{"formula": "CsCa₃BiTi₃Ta₂O₁₆", "sg": "P1̄, #2", "xc": "HSE06 hybrid DFT", "computed least direct gap [eV]": 3.54}
{"formula": "Ac₂ScAlO₆", "sg": "R3̄, #148", "xc": "HSE06 hybrid DFT", "computed least direct gap [eV]": 5.77}
{"formula": "CaB2O4", "sg": "P63", "xc": "HSE06 hybrid DFT", "computed least direct gap [eV]": 7.84}
{"formula": "CdBeTe₂", "sg": "Pna2₁, #33", "xc": "HSE06 hybrid DFT", "computed least direct gap [eV]": 2.68}
{"formula": "LiMgAl2SbTe3", "sg": "Cm", "xc": "HSE06 hybrid DFT", "computed least direct gap [eV]": 2.22, "computed band gap with spin-orbit coupling [eV]": 1.95}
{"formula": "In₂SiO₅", "sg": "P1̄, #2", "xc": "HSE06 hybrid DFT", "computed least direct gap [eV]": 4.19, "computed band gap with spin-orbit coupling [eV]": 4.11}
{"formula": "SrMg2P2", "sg": "P-3m1", "xc": "HSE06 hybrid DFT", "computed least direct gap [eV]": 2.99, "computed band gap with spin-orbit coupling [eV]": 2.09}
{"formula": "Cd₂SiS₄", "sg": "Pnma, #62", "xc": "HSE06 hybrid DFT", "computed least direct gap [eV]": 2.79}
{"formula": "magnesium oxide", "xc": "HSE06 hybrid DFT", "computed least direct gap [eV]": 6.68, "measured": "band gap = 7.7 eV (approximate)"}
{"formula": "SrAc₂O₄", "sg": "I4̄2d, #122", "xc": "HSE06 hybrid DFT", "computed least direct gap [eV]": 5.41}
{"formula": "lithium niobite", "sg": "R3m, #160", "xc": "HSE06 hybrid DFT", "computed least direct gap [eV]": 2.45, "computed band gap with spin-orbit coupling [eV]": 2.39}
{"formula": "BaSrCaH4Cl2", "sg": "I4mm", "xc": "HSE06 hybrid DFT", "computed least direct gap [eV]": 4.04, "computed band gap with spin-orbit coupling [eV]": 3.46}